First-principles data

ZrGe$_{2}$O$_{6}$ in Pbcn, point defect V$_{O}$[0]
functional: r²SCAN
total magnetic moment change ΔM upon vacancy formation: 0.00 μB

Y$_{3}$U$_{2}$O$_{10}$ in C2/m
functional: r²SCAN+rVV10
crystallographic density D$_{x}$: 8.02 g cm⁻³
E$_{compound}$ − E$_{competing}$ phases: 2 meV per atom
cohesion energy: 7.38 eV/atom